DFT results

According to MVS, KLiTlBi (space group R3m) has an electron effective mass of 0.29 electron masses. According to vdW-DF-cx, MgNi₂Al (space group P6₃/mmc) has a formation energy of -0.3 eV per atom. According to SevenNet-0 (machine-learned potential), Cs₂TeO₂F₄ (space group I4/mmm) (external pressure of 2 GPa) has a volume of 21 Å³ per atom. At the PBEsol level, CeYAg₄In₂ (space group P4/mmm) shows a lattice constant a of 4.901 Å, a lattice constant c of 6.959 Å, a density of 8.840 g/cm³ and a mean distance to the nearest neighbour of 2.992 Å.